Simulation summary

compound; space group; functional; optical dielectric constant; ionic dielectric constant ε_ion; real part of the refractive index; refractive index anisotropy (Δn); sub-gap reflectivity R; electronic polarizability volume [Å³ per formula unit]
ZnCrTeO6; P-31c; r2SCAN and HSE06; 4.79; 10.5; 2.19; 0.345; 0.139; 13.0
monoclinic lithium propionate (C₃H₅LiO₂); P2₁/c, no. 14; r2SCAN and r2SCAN+rVV10; 2.27; 0.93; 1.51; 0.083; 0.041; 6.93